the reaction H2* → 2 H* on Mo(321) precovered with 16.2 Si per nm², 1.11 nm² cell / rev-vdW-DF2 (remark: this method missed its lab check on clean surfaces' barriers; it binds differently on the clean surface) / transition-state destabilization relative to the clean surface, both energies referenced to the gas (positive = less stable) 1.04 eV
reaction Ru(dmbd)(CO)3* → Ru(CH3C(CH)C(CH2)CH3)(CO)3* + H* on Ru(0001) precovered with 10.1 H per nm², 1.59 nm² cell, dmbd: 2,3-dimethylbutadiene / RPBE//rev-vdW-DF2 (remark: the search may have missed a lower arrangement of the layer; it binds differently on the clean surface) / transition-state destabilization relative to the clean surface, both energies referenced to the gas (positive = less stable) 0.74 eV